Simulation summary

According to r2SCAN meta-GGA, Zr2Ag2F11 [Cmmm] has a formation energy of -3.04 eV per atom.
According to r2SCAN meta-GGA, La3MnN5 [I4/mcm] has a formation energy of -1.25 eV per atom.